LDA gives cadmium replacing titanium in C15 Co$_2$Ti (1 in 8) a density of states N(E) averaged over approximately E$_F$ ± 0.4 eV of 1.421 states/eV per atom.
TASK predicts that cadmium replacing gallium in GaRh$_4$Sc$_3$ in R$\bar{3}$m (1 in 4) has a density of states N(E) averaged over approximately E$_F$ ± 0.4 eV of 0.277 states/eV per atom.
r2SCAN gives GaLa$_3$Zn$_2$ in Cmmm a density of states N(E) averaged over approximately E$_F$ ± 0.4 eV of 0.896 states/eV per atom.
mBEEF predicts that Al$_3$Cu$_2$Hf$_3$Rh in P31m has a density of states N(E) averaged over approximately E$_F$ ± 0.4 eV of 0.630 states/eV per atom.
r2SCAN+SOC predicts that a neutral nitrogen vacancy (site 3 of 6) in CHf$_6$N$_6$Zr in R3m (56-atom cell) has a density of states N(E) averaged over approximately E$_F$ ± 0.4 eV of 0.283 states/eV per atom.
BEEF-vdW predicts that NbS$_3$Te$_3$W$_2$ in Cm has a density of states N(E) averaged over approximately E$_F$ ± 0.4 eV of 0.357 states/eV per atom.
HSE12 predicts that manganese replacing iridium in Ca$_3$Ge$_4$Ir$_2$ in C2/m (1 in 8) has a density of states N(E) averaged over approximately E$_F$ ± 0.4 eV of 0.304 states/eV per atom, a spin polarisation of the electronic states near the Fermi level of -1.00 %, a total spin moment m$_s$ of the cell of 3.78 μB and a maximum local spin moment of 3.943 μB.
PBEsol+SOC predicts that silver replacing ruthenium in Ge$_2$Ru$_2$Yb in I4/mmm (1 in 10) has a density of states N(E) averaged over approximately E$_F$ ± 0.4 eV of 0.534 states/eV per atom.